Calculated properties

amorphous 25.4La<sub>2</sub>O<sub>3</sub>-50.7SiO<sub>2</sub>-11.9Al<sub>2</sub>O<sub>3</sub>-11.9P<sub>2</sub>O<sub>5</sub> (mol%) | r²SCAN with HSE06's shift (remark: a learned potential made the glass) | n(633 nm) 1.722
amorphous Zn71Ge19Sn10 oxide | r²SCAN with HSE06's shift (remark: a learned potential made the glass) | n(633 nm) 1.965
amorphous 53.8In<sub>2</sub>O<sub>3</sub>-46.2MgO (mol%) | r²SCAN with HSE06's shift (remark: a learned potential made the glass) | n(633 nm) 2.046
amorphous 61SnO<sub>2</sub>-25ZnO-14GeO<sub>2</sub> (mol%) | r²SCAN with HSE06's shift (remark: a learned potential made the glass) | n(633 nm) 2.045